With DFT-HSE06, we obtain for interstitial H in loosely packed, low-density amorphous InGaZnO4 (4.75 g/cm³) (mean over 3 sites with 1 Ga + 1 Zn around the hydroxyl's O) (remark: a learned potential made the glass; not checked against measurements) a lowest single-hop barrier for proton transfer to another O, charge +1 of 0.84 eV.
With optB88-vdW//rev-vdW-DF2, we obtain for CH3C(C)CHC(C)CH3* → CH3C(C)CH* + CH3CC* on Ru(0001) (remark: the same calculation in rev-vdW-DF2 missed its lab check) an energy barrier for the surface reaction from the adsorbed initial state of 1.55 eV.
With RPA+rSE@PBEsol//r2SCAN+rVV10, we obtain for SiMe3(OMe) adsorbed on α-quartz SiO2(0001) with 9.7 geminal silanols per nm² (coverage 0.70 per nm², intact) (remark: not checked against measurements) an adsorption energy (negative if bound) of -0.59 eV.
Calculations on the removal of one surface atom as Mo(g) on molybdenum (110) surface with a half-monolayer (2×1) oxygen overlayer in threefold hollow sites, after adsorption of 7.2 chlorine atoms per square nanometer (1.12 nm² cell) with r2SCAN+rVV10 (remark: not checked against measurements; a rebuilt layer, which a real surface needn't reach; an upper bound) yield a lowest removal energy found among the sites, with any ligands supplied by the surface of 6.25 eV.
Calculations on a Cl atom (no bond to the surface; accepting 2 H bonds from N) of reacted HCl (split into Cl (with no bond to the surface) and H (on N)) on Si(100)-(2×1), with one NH2 and one H on each dimer, and every NH2 on the same side of the row (coverage 0.85 per nm²) with r2SCAN+rVV10 (remark: other products may be lower) yield a min. accepted H-bond length (H···A, donor N) of 1.92 Å and a height relative to the topmost heavy atom of the surface before adsorption of -0.1 Å.